formula & space group & system & functional & remark & ΔH_f [eV per atom] \\
\hline
AuIrNb6 & No. 115 & 2:2 superlattice & DFT-LDA & - & -0.3 \\
CrWN2 & No. 51 & - & DFT (PBEsol) & doubtful: it includes the strain energy of another functional's geometry & -0.5 \\
ordered InP0.5Sb0.5 & No. 160 & - & AM05 & - & -0.1 \\
In4P2SbAs & No. 115 & 1:1 superlattice & PET-OMat-S (machine-learned potential) & - & -0.2 \\